Computed values

Within r²SCAN, Sn$_2$Pt$_9$V (#123) is found to have an average Bader volume per V atom of 9.2 Å^3, an average Bader volume per Pt atom of 17.1 Å^3 and an average Bader volume per Sn atom of 13.6 Å^3.